DFT results

1. low-density amorphous InGaZnO4 (5.24 g/cm³), Zn atom (neighbours O at 1.86, 2.06 and 2.08 Å; H at 1.59 Å; nearest metal In at 2.96 Å; 1.59 Å from the defect) at interstitial H (charge -1; as H on metal; nearest metals Zn at 1.6 Å, Zn at 1.7 Å, In at 3.3 Å, Zn at 3.4 Å and Zn at 3.4 Å): LAK on r2SCAN geometries (remark: such values missed their lab check; a learned potential made the glass; usually not the lowest form at this charge; the sign means little, as η is near 1) ⁶⁷Zn NMR quadrupolar coupling parameter C_Q 25.8 MHz, EFG tensor asymmetry 0.95